DFT results

Within DFT-r2SCAN, La₂Fe₈Ni₉ (space group R3̄m) is found to have a formation energy of -0.06 eV per atom.

Within DFT-r2SCAN, La4Mg4Pb5 (space group I4/mmm) is found to have a formation energy of -0.56 eV per atom.

CsLu₃As₂Se₂ (space group R3̄m) was studied in r2SCAN+rVV10, where its formation energy equals -1.83 eV per atom.

matlockite (PbClF) (space group P4/nmm) was studied in r2SCANh, where its formation energy equals -2.04 eV per atom. As measured, it has a formation enthalpy of -534.7 kJ/mol (298 K).

BaS₂ (space group P6₃/mmc) was studied in HSE06+D3, where its formation energy equals -1.51 eV per atom.

Within DFT-r2SCAN, CsFeCdAs2 (space group P4/nmm) is found to have a formation energy of -0.36 eV per atom.

Within r2SCAN+rVV10, Pa₂CoSb₄ (space group P4̄m2) is found to have a formation energy of -0.61 eV per atom.

eta-Fe₂C was studied in DFT-PBE, where its formation energy equals 0.04 eV per atom. Measurements on Fe2C (phase not stated) find a formation enthalpy of 20.6 kJ/mol (298 K).

KBa₂Ta₃O₁₀ (space group Amm2) was studied in DFT-HSE06, where its formation energy equals -2.99 eV per atom.

GdIr₄Be (space group Cmmm) was studied in DFT-r2SCAN, where its formation energy equals -0.57 eV per atom.

Within r2SCAN+U, Co₂B₂O₅ (space group P1̄) is found to have a formation energy of -2.07 eV per atom.

Within DFT-HSE06, Cu4SiS4 (space group I-42m) is found to have a formation energy of -0.34 eV per atom.

Within DFT-PBE, Ba₂NI (space group R3̄m) is found to have a formation energy of -1.04 eV per atom.

Within DFT-HSE06, LiMg6GaO8 (space group Fm-3m) is found to have a formation energy of -2.62 eV per atom.

CrSi₂P₂Br₂ (space group Cm) was studied in DFT-r2SCAN, where its formation energy equals -0.50 eV per atom.

Lu₃AlO₆ (space group R3̄) was studied in DFT-HSE06, where its formation energy equals -3.53 eV per atom.

Li₂CoCrO₄ (space group R3̄m) was studied in r2SCAN+U, where its formation energy equals -2.02 eV per atom.

RbTaMoO6 (space group Ima2) was studied in DFT-r2SCAN, where its formation energy equals -2.59 eV per atom.

Within DFT-r2SCAN, LiYZnBi2 (space group P3m1) is found to have a formation energy of -0.59 eV per atom.

Within DFT-r2SCAN, hulsite (Fe₃O₂(BO₃)) is found to have a formation energy of -1.82 eV per atom.

Ta₈CoTe (space group P4/nmm) was studied in r2SCAN+rVV10, where its formation energy equals -0.07 eV per atom.

Within r2SCAN+U, MnB₂O₄ (space group P2₁) is found to have a formation energy of -2.51 eV per atom.

LaMg₂Zn₄ (space group P4/nmm) was studied in DFT-r2SCAN, where its formation energy equals -0.27 eV per atom.

Within DFT-HSE06, MgSO₄ (space group I4₁/amd) is found to have a formation energy of -1.95 eV per atom. In experiments on MgSO4 (Cmcm), the formation enthalpy is -1284.9 kJ/mol, or -2.2195 eV/atom (298 K).

ScAl₂SbTe₆ (space group Pm) was studied in r2SCAN+D3, where its formation energy equals -0.62 eV per atom.

Within DFT-PBE, Ti3Fe10Si7 (space group I4/mmm) is found to have a formation energy of -0.61 eV per atom.

Within DFT-r2SCAN, Li₂SiN₂ (space group P3̄m1) is found to have a formation energy of -0.78 eV per atom.

Within DFT-r2SCAN, Ca₂AuSb (space group Fm3̄m) is found to have a formation energy of -1.03 eV per atom.

Eu2OsH6 (space group P63mc) was studied in DFT-r2SCAN, where its formation energy equals -0.63 eV per atom.

Within DFT-r2SCAN, YScMn₄ (space group F4̄3m) is found to have a formation energy of -0.10 eV per atom.

Within DFT-r2SCAN, CsAgF₄ (space group P6̄2m) is found to have a formation energy of -1.86 eV per atom.

AlSCl (space group R3m) was studied in r2SCAN+rVV10, where its formation energy equals -1.47 eV per atom.